Hf2Zr2TiS10 (Cm), neutral Hf-on-Zr antisite (site 2 of 2), 30-atom cell by r2SCAN+D3(BJ) -> average displacement of first-nearest-neighbor atoms away from the defect site -0.024 angstrom, largest host-atom relaxation distance 0.027 angstrom
Au3 Cu8 (#12), neutral vacancy on the Cu sublattice (VCu) (site 3 of 4), 33-atom cell by r2SCAN meta-GGA -> average displacement of first-nearest-neighbor atoms away from the defect site -0.013 angstrom, largest host-atom relaxation distance 0.093 angstrom